First-principles data

According to HSE06 hybrid DFT, migration of the Ga interstitial in zincblende zinc selenide (1+ charge state) (remark: this method missed its lab check) has an E_m (3D) of 0.77 eV. At the r2SCAN meta-GGA level, a randomly mixed alloy of CuAlSe1.25S0.75 (I-42d, tetragonal) shows a mixing enthalpy of 7.3 meV/atom, an interaction parameter Ω of 0.062 eV per shared site, a mass per unit volume of 4.36 g/cm³ and a relative volume of mixing ΔV_mix/V_Vegard of -0.1 %. At the r²SCAN+rVV10 with HSE06 band edges level, a H_i center in Al2InSb3 (Cc, monoclinic) shows a transition level (+1/-1) above E_v of 0.54 eV and a transition level (+1/-1) below E_c of 1.08 eV. According to r2SCAN meta-GGA, a (101)-oriented surface of O7SeY3 (C222_1, orthorhombic) (outermost layer Y (out of Y2Se), subsurface YSe (out of Y2Se), Y, O, O and O) has an outward displacement of the outermost Y atoms relative to the slab centre of -0.61 angstrom. At the r2SCAN meta-GGA level, the (110) surface of Sc2MgSi2 (P4/mbm) (ending in 2 Mg over Sc and, on the other side, ending in Sc over Si) shows an averaged surface energy E_surf of 1.60 J/m^2 and an average isotropic surface stress (positive = tensile) of 1.1 N/m. According to r2SCAN meta-GGA, Hf vacancy (V_Hf) diffusion in polar orthorhombic hafnium oxide (4- charge state) (remark: not checked against measurements) has an E_mig for a single NN jump of 3.41 Å of 2.83 eV. According to HSE06 hybrid DFT, an O_F center in F2OPt (Pca2_1, orthorhombic) (site 4a: 0.16 0.73 0.17) has an acceptor level (0/-1) above E_v of 1.82 eV and an acceptor level (0/-1) below E_c of 0.59 eV. According to r²SCAN with HSE06 band edges, Cu on Ag's site in AgCuS (Pnma) (in the growth that favours it most) has an E_form (E_F at midgap) of 0.23 eV. According to r2SCAN meta-GGA, a (100)-oriented surface of L21 AlFe2Nb (outermost layer a half-occupied layer of Fe, subsurface NbAl) has a half the trace of the surface stress tensor (tensile positive) of 2.8 N/m. At the r2SCAN meta-GGA level, a (001)-oriented surface of Co3Fe2Ni2 (C2/m, monoclinic) (outermost layer Co, subsurface Ni) shows a Co magnetic moment (topmost sites, within atomic spheres) of 2.10 μ_B, a Ni magnetic moment (topmost sites, within atomic spheres) of 0.83 μ_B and a Fe magnetic moment (topmost sites, within atomic spheres) of 3.03 μ_B. At the r²SCAN+rVV10 level, C20H14N2O2 (P-1, triclinic) shows an E_above_hull of 206 meV/atom, a cohesive energy E_c of 5.40 eV atom⁻¹ and a mass per unit volume of 1.49 g/cm³. According to r²SCAN with HSE06 band edges, an O_i center in BaMo4O16P2 (I-42m, tetragonal) (optimal growth conditions for forming the defect) (remark: further charges may be stable) has an E_form (E_F at midgap) of 2.11 eV. According to r2SCAN meta-GGA, a (30-1)-oriented surface of LaS6Y3 (P2_1/m, monoclinic) (outermost layer S, subsurface 2 S) has an outward displacement of the outermost S atoms relative to the slab centre of -0.13 angstrom. At the r²SCAN with HSE06 band edges level, a V_Zn center in zinc gallium selenide (ZnGa2Se4) (P-42m, tetragonal) shows a N_unpaired (q = +2) of 0.00, a N_unpaired (q = +1) of 1, a N_unpaired (q = -1) of 1 and a N_unpaired (q = -2) of 0.00. According to r2SCAN meta-GGA, a (101)-oriented surface of Ba3S7Ti2 (I4/mmm, tetragonal) (outermost layer a half-occupied layer of Ba, subsurface S, from the bulk band edges) has an electron affinity of 4.21 eV. At the r2SCAN meta-GGA level, a (100)-oriented surface of HgS2Zn (P-4m2, tetragonal) (outermost layer HgS, subsurface ZnS, from the bulk band edges) shows an ionization potential (IP) of 6.08 eV.